Simulation summary

crystal  space group  method  result
Ga<sub>2</sub>BaH<sub>2</sub>  P-3m1, #164  r2SCAN meta-GGA  L* value 69; colour parameter a* 1; CIE b* -3; CIELAB chroma 3
Yb4AmO(BO3)3  Cm  r2SCAN meta-GGA  formation enthalpy -3.1 eV/atom
SnNi<sub>2</sub>LaAs  P4/nmm, #129  r2SCAN meta-GGA  intraband plasma frequency 3.73 eV; RMS Fermi velocity 3.65 ×10⁵ m/s; ρλ 15.5 ×10⁻¹⁶ Ω m²; smallest principal plasma frequency 2.64 eV; largest principal value of ω<sub>p</sub> 4.18 eV; best-axis ρλ 12.2 ×10⁻¹⁶ Ω m²
Na2Y2PaS6  C2/m  r2SCAN+rVV10  EFG V<sub>zz</sub> (Na) -0.095 ×10²¹ V/m²; (V<sub>xx</sub> − V<sub>yy</sub>)/V<sub>zz</sub> at the Na site 0.02; Na quadrupolar coupling magnitude 0.238 MHz; highest ν<sub>NQR</sub>(Na) 0.119 MHz; EFG V<sub>zz</sub> (Y) 2.60 ×10²¹ V/m²; (V<sub>xx</sub> − V<sub>yy</sub>)/V<sub>zz</sub> at the Y site 0.27